Li4Mn3OF11 (P1), (02-1) surface
functional: r2SCAN+U
remark: may be polar
surface energy γ: 0.44 J m-2

Bi1 In3 S6 (10-1) surface (P2<sub>1</sub>/m)
functional: r2SCAN+rVV10
surface energy γ: 0.43 J m-2

Cr1 La31 (Pm-3m)
functional: GGA-PBEsol
rigidity modulus: 17 GPa
elastic modulus: 42 GPa

TaW7 (Im-3m)
functional: r2SCAN meta-GGA
rigidity modulus: 149 GPa
elastic modulus: 385 GPa

Ag1 Se1 Y2 (111) surface (Cmcm)
functional: r2SCAN meta-GGA
surface energy γ: 0.82 J m-2

BaSeO<sub>4</sub> (barium selenate) (I4<sub>1</sub>/a)
functional: r2SCAN meta-GGA
magnetic moment: 0.00 μB per atom

Ba3 O6 Y2 (I4/mmm)
functional: a learned potential, on slabs that it relaxed and DFT didn't
area-weighted surface energy of the Wulff shape (MLIP-relaxed slabs, no DFT relaxation): 0.82 J m-2
area fraction of the dominant facet family in the Wulff shape (MLIP-relaxed slabs, no DFT relaxation): 52 %
equilibrium morphology flatness from MLFF-optimised slabs without DFT re-optimisation: 1
equilibrium morphology elongation (slabs optimised with an ML potential, not with DFT): 1.01
Wulff particle sphericity Ψ (surface slabs relaxed by a machine-learning force field, not DFT): 0.91

Ca1 Ge1 O5 Zr1 (P-1)
functional: HSE06 hybrid DFT
calculated band gap: 5.71 eV

Cu2 Se2 Si1 Te2 Zn1 (C2)
functional: HSE06 hybrid DFT
calculated E<sub>g</sub> (direct): 1.49 eV
calculated electronic band gap E<sub>g</sub> with SOC included: 1.32 eV

Y3Mg2Ru (Cmmm)
functional: r2SCAN meta-GGA
magnetic moment: 0.00 μB per atom

B1 Rh6 Ti2 (Fm-3m)
functional: r2SCAN meta-GGA
E<sub>f</sub>: -0.73 eV per atom

Hf1 Nb2 Re1 (Immm)
functional: r2SCAN meta-GGA
rigidity modulus: 76 GPa
elastic modulus: 201 GPa

Ni2 Rh1 Zr1 (110) surface (Cmcm)
functional: r2SCAN meta-GGA
surface energy γ: 2.23 J m-2

Sr8PbCu7F32 (Immm)
functional: r2SCAN+U
volume per atom: 14.6 Å³/atom

Bi1 Sc3 Te2 (103) surface (Immm)
functional: r2SCAN+rVV10
surface energy γ: 0.54 J m-2

O10 Sr4 Zr3 (Pbca), neutral missing zirconium atom
functional: r2SCAN meta-GGA
change in net magnetic moment per vacancy: 0.00 Bohr magnetons

As2 Ge2 Se5 (P-3m1), magnesium-on-arsenic substitution
functional: the study of a defect (r2SCAN+rVV10, against HSE06's band edges)
E<sub>form</sub> (mid-gap Fermi level, growth conditions favoring the defect): -0.43 eV
mid-gap defect formation energy minimised over sites and allowed chemical potentials: -0.43 eV

Rh13Pt3 (Amm2), (111) surface
functional: r2SCAN meta-GGA
surface energy γ: 2.15 J m-2

AgZnInTe3 (C222)
functional: r2SCAN+rVV10
ρ: 5.88 g/cm³
energy above the lowest-energy combination of other phases: 14 meV per atom
crystal binding energy relative to isolated atoms: 2.88 eV per atom

Ti2S3 (C2/m), (10-1) surface
functional: RPBE
RPBE ΔE<sub>ads</sub>(*H): 0.47 eV
RPBE ΔE<sub>ads</sub>(*S): -0.14 eV
difference in energy of adsorption (H minus S) at the GGA-RPBE level: 0.60 eV

zinc-blende carborundum
functional: r2SCANh
magnetic moment: 0.00 μB per atom

Mg1 O4 Sn1 Zn1 (Imma)
functional: r2SCAN+rVV10
ρ: 5.69 g/cm³
energy above the lowest-energy combination of other phases: -11 meV per atom
crystal binding energy relative to isolated atoms: 4.81 eV per atom

Hf3 N1 Zr3 (Fd-3m)
functional: r2SCAN meta-GGA
ρ: 10.16 g/cm³
energy above the lowest-energy combination of other phases: 308 meV per atom
crystal binding energy relative to isolated atoms: 6.15 eV per atom
DOS at the Fermi level: 0.85 per eV per atom

Pt2 Ru3 Ta3 (112) surface (Pmmm)
functional: r2SCAN meta-GGA
WF: 4.92 eV

As2 Cs2 Pt1 (001) surface (Cmcm)
functional: HSE06, as a correction to r2SCAN
HSE06 ionization potential: 3.62 eV
EA (HSE06): 2.06 eV

Ba24 Ge1 Mn7 O40 (I-4m2)
functional: r2SCAN+U
magnetic moment: 0.04 μB per atom

O3 Rh1 Y1 (201) surface (Pnma)
functional: r2SCAN+rVV10
surface energy γ: 2.14 J m-2

K1 Mg17 Y1 (R3m)
functional: r2SCAN meta-GGA
rigidity modulus: 24 GPa
elastic modulus: 58 GPa

CaF2-type nickel disilicide
functional: r2SCAN meta-GGA
E<sub>f</sub>: -0.35 eV per atom
experimental value: formation enthalpy -20.7 kcal/mol (CaF2 type)

Nb<sub>2</sub>C (niobium hemicarbide) (P-3m1), (01-11) slab
functional: r2SCAN+rVV10
surface energy γ: 2.75 J m-2

FeB-type YCu (102) surface
functional: r2SCAN meta-GGA
CH<sub>4</sub> adsorption energy ΔE<sub>ads</sub> in the molecular state from r2SCAN: -0.20 eV

B2 Ir2 Sr1 (110) surface (Fddd)
functional: r2SCAN meta-GGA
surface energy γ: 1.48 J m-2